Calculations on the reaction [C5H4N]* + Ru(PhEt)(Et-chd) → [C5H4N]Ru(PhEt)* + Et-chd (Ru(PhEt)(Et-chd) = (1-ethyl-1,4-cyclohexadiene)(ethylbenzene)ruthenium) at a full inhibitor layer of pyridine (bound by pyridine → C5H4N* + ½ H2; 4.7 per nm²), less one molecule per cell, on bare Cu(111) (1.48 nm² cell) with r2SCAN+rVV10 (remark: not checked against measurements; from a constrained structure, not a true saddle) yield a transition-state level, with the zero of energy at the separated reactants of 1.90 eV and an activation barrier relative to the adsorbed state of 2.83 eV.

Calculations on the reaction HfCl4 → HfCl3* + Cl* at a full inhibitor layer of 1-hexene (bound by BuCHCH2 → C6H11* + ½ H2; 4.4 per nm²) on Ru (0001), bare (supercell area of 1.57 nm²) with rev-vdW-DF2//r2SCAN+rVV10 (remark: not checked against measurements; the inhibitors move aside, over an unknown barrier; the top may be a constrained point on the way into the layer) yield a transition-state level, with the zero of energy at the separated reactants of 0.88 eV and a shift of the transition-state energy by the inhibitor, inhibited less uninhibited surface, each at its best site of 3.20 eV.

Calculations on the reaction O-H* + Hf(OiPr)4 → O-Hf(OiPr)3* + iPrOH (Hf(OiPr)4 = tetraisopropoxohafnium) at a full inhibitor layer of aniline (bound by aniline + OH* → C6H6N* + H2O; 4.2 per nm²) on a-HfO2 with a surface OH coverage of 6.7 per nm² (supercell area of 1.19 nm²) with HSE06-D3(BJ)//r2SCAN+rVV10 (remark: not checked against measurements; a surface atom is drawn up, over an unknown barrier; an unconfirmed saddle; one patch of a glass that a learned potential made) yield a transition-state level, with the zero of energy at the separated reactants of 0.85 eV and a shift of the transition-state energy by the inhibitor, inhibited less uninhibited surface, each at its best site of 3.55 eV.

Calculations on the reaction [C4H9S]* + HfCl4 → Cl* + [C4H9S]HfCl3 at a full inhibitor layer of butanethiol (bound by BuSH → C4H9S* + ½ H2; 6.1 per nm²) on bare W(110) (1.48 nm² cell) with r2SCAN+rVV10 (remark: not checked against measurements; the top may be a constrained point on the way into the layer) yield a transition-state level, with the zero of energy at the separated reactants of 3.58 eV.